Simulation summary

[DFT (r2SCAN)] AgPt6Fe (space group P4/mmm): plasma frequency = 5.69 eV, root-mean-square Fermi velocity = 4.88 ×10⁵ m/s, ρ0λ product = 8.50 ×10⁻¹⁶ Ω m², lowest Drude plasma frequency = 5.29 eV, maximum plasma frequency = 5.88 eV, resistivity scaling figure of merit ρλ for the best axis = 7.95 ×10⁻¹⁶ Ω m²
[DFT (r2SCAN)] Al3Ca3SbSi2O14 (space group P321): number of electrons in occupied 3p states per Si atom = 0.9, Si 3p-band center vs. VBM (occupied states) = -3.84 eV, number of electrons in occupied 2p states per O atom = 5.2, O 2p-band center vs. VBM (occupied states) = -2.17 eV
[DFT (r2SCAN)] In5S5Br (space group Pmn2_1): stiffness coefficient c44 = 17.2 GPa, stiffness coefficient c55 = 26.8 GPa, stiffness coefficient c66 = 19.4 GPa
[DFT (r2SCAN)] Al2RuNi9 (space group P4/mmm): number of electrons in occupied 3d states per Ni atom = 8.8, occupied Ni 3d band center relative to the Fermi level = -2.25 eV, number of electrons in occupied 4d states per Ru atom = 7.3, occupied Ru 4d band center relative to the Fermi level = -3.39 eV, number of electrons in occupied 3p states per Al atom = 2.5, occupied Al 3p band center relative to the Fermi level = -4.39 eV